crystal	symmetry	case	functional	formation energy [eV/atom]
CrLi₂NbO₈V₂	C2/c, No. 15	-	r2SCAN	-2.6
Co₂Zn₃	I4/mmm, No. 139	-	optB86b-vdW	0.0
BaGeSb2	I-42d	-	r2SCAN	-0.5
N₅Ta₂V	P6₃/mmc, No. 194	-	r2SCAN	-0.9
Ca3Mg2Fe(CO3)6	P-1	-	r2SCAN+U	-2.3
Mg₄Sr	Fm3̄m, No. 225	nonmagnetic calculation	r2SCAN	-0.1
Cu₄InY	Cmmm, No. 65	-	r2SCAN	-0.2
FRhSe₃Sr₂	Pc, No. 7	-	r2SCAN	-2.0
1T-Se₂V	-	-	r2SCAN+rVV10	-0.8
Bi₄S₅Te	R3m, No. 160	-	r2SCAN+rVV10	-0.4
BaPtO3	Pm-3m	-	r2SCAN	-1.5
GaNbO₆W	Cmmm, No. 65	nonmagnetic calculation	r2SCAN	-2.4